Q: What does PBE+D3(BJ) give for GaB3P4 [P-43m]?
A: The volume is 14 A^3/atom.